First-principles data

BaSrTiRuO6 (space group #99) (-2.25% biaxial strain parallel to (110)) was studied in PBE, where its strain perpendicular to the (110) plane equals 1.587 %.
Within PBEsol, B2NP (space group P3m1) (+0.5% uniaxial strain along [1-100]) is found to have a minimum optical phonon frequency ω_min at the Γ point (imaginary modes negative) of 265.5 cm^-1.
GaAlO3 (space group R32) (-3.6% biaxial strain in the (10-10) plane, other dimensions held) was studied in PBE+SOC, where its E_strained − E_unstrained equals 41.59 meV/atom and its mean in-plane stress σ∥ (positive = tensile) equals -21.31 GPa.
2H-gallium(III) antimonide was studied in vdW-DF-C09, where its V/N equals 29.3 Å^3/atom.
Within PBE, FeCoB (space group Amm2) (+1.5% uniaxial strain along [100]) is found to have a longest Fe bond length in the first coordination shell of 2.705 Å and an average strain perpendicular to the loading direction of -0.470 %.
Ni3Cu3Sn2 (space group #166) was studied in PET-OMat-S (machine-learned potential), where its elastic stiffness c11 equals 218.6 GPa, its elastic stiffness c12 equals 116.8 GPa, its elastic stiffness c13 equals 79.41 GPa, its elastic stiffness c33 equals 245.8 GPa and its elastic stiffness c44 equals 22.95 GPa.
Within r²SCAN, Nb3CB2 (space group Amm2) is found to have a DOS near EF (about ±0.4 eV) of 0.369 states/eV per atom.
Within GW (G0W0@PBE), RuFe3Si4 (space group #146) (+0.5% biaxial strain parallel to (0001)) (remark: doubtful: the step to a band edge, which was taken from another method's bands, may not hold here) is found to have a theoretical smallest direct gap of 0.200 eV.
HfSiO4 (hafnium orthosilicate) (space group #216) (+2% biaxial strain parallel to (001)) was studied in SevenNet-l3i5 (machine-learned potential), where its minimum optical phonon frequency ω_min at the Γ point (imaginary modes negative) equals 63.33 cm^-1.
CaPbZrTiO6 (space group #6) ((010)-plane biaxial strain: +3%, cell clamped out of plane) was studied in PBEsol (remark: doubtful), where its electron effective mass equals 1.11 m₀.
Within MACE-MPA-0 (machine-learned potential), ScIn2YN4 (space group C2/m) is found to have a V/N of 13.1 Å^3/atom.
BaPbZr2O6 (space group #25) was studied in LDA, where its longest O bond length in the first coordination shell equals 2.168 Å.